PBE+D3 gives the neutral Na vacancy (V(Na)) (3-fold site) in anticotunnite sodium sulphide (24-atom cell) a net magnetic moment of the simulation cell (spin only) of 0.920 μB and a largest single-site spin moment (m_max) of 0.155 μB.